Computed values

* yttrium nickelate [R3̄c]: r²SCAN+U ΔEf -2.5 eV per atom
* ZnMnPa2O8 [C2]: r²SCAN ΔEf -3.0 eV per atom
* Pd₆GeBi₂ [Immm]: r²SCAN ΔEf -0.3 eV per atom
* TaIr [P4/mmm]: r²SCAN ΔEf -0.6 eV per atom
* Zn₂Ga₆Al [R3]: r²SCAN ΔEf 0.1 eV per atom
* Rb₃K₃CrCl₈ [C2/m]: r²SCAN+U+rVV10 ΔEf -2.0 eV per atom
* Cr₃Ni₁₂Ga [P4/mmm]: r²SCAN ΔEf -0.1 eV per atom
* Sr₃YIr₈ [R3m]: r²SCAN ΔEf -0.5 eV per atom
* SrIn₅Ga [P4/mmm]: r²SCAN ΔEf -0.2 eV per atom
* Hg₆SnP₄Cl₆ [P2₁3]: r²SCAN ΔEf -0.6 eV per atom
* Bi₂ScO₄I [P4/mmm]: r²SCAN ΔEf -2.0 eV per atom
* CaYNi₂Ge₄ [Amm2]: r²SCAN ΔEf -0.7 eV per atom
* C₂₄H₂₄B₂O₆ [P1̄]: r²SCAN+rVV10 ΔEf -0.3 eV per atom
* Fe₃Co₂Ni₃ [Immm]: r²SCAN ΔEf -0.1 eV per atom
* Ag₂Au₈Zn₃ [Cmmm]: r²SCAN ΔEf -0.1 eV per atom
* Nb₃Pt₄Ga₂ [C2/m]: r²SCAN ΔEf -0.8 eV per atom
* ZnCoSi₂O₆ [Pbca]: r²SCAN+U ΔEf -2.5 eV per atom
* KNa3Ag2Sb2 [Pm]: r²SCAN+rVV10 ΔEf -0.4 eV per atom
* Ba₂CuAuP₂ [P6̄m2]: r²SCAN+rVV10 ΔEf -1.0 eV per atom
* MgZr₆Rh₅ [Immm]: r²SCAN ΔEf -0.6 eV per atom
* Li₂SmErSe₄ [P2/m]: r²SCAN ΔEf -1.9 eV per atom
* Mg₂Pd₂Zn [Immm]: r²SCAN ΔEf -0.6 eV per atom
* SrCu₂Al₅ [Immm]: r²SCAN ΔEf -0.3 eV per atom
* C₆H₄O₂N₂ [P1̄]: r²SCAN+rVV10 ΔEf 0.1 eV per atom
* MgRh2Bi4 [R-3m]: r²SCAN+rVV10 ΔEf -0.2 eV per atom
* CsKF₃ [P2₁/m]: r²SCAN ΔEf -2.4 eV per atom
* MgCo4(P2O7)4 [P1]: r²SCAN+U ΔEf -2.0 eV per atom
* MoFeNi₂ [I4/mmm]: r²SCAN ΔEf 0.1 eV per atom
* Ba3LaIrO6 [R-3c]: r²SCAN ΔEf -2.6 eV per atom
* Cs2BH4 [P21/m]: r²SCAN+rVV10 ΔEf -0.4 eV per atom
* MnPt₆Ga [P4/mmm]: r²SCAN ΔEf -0.5 eV per atom
* Na₂AgSbI₆ [R3]: r²SCAN+rVV10 ΔEf -0.8 eV per atom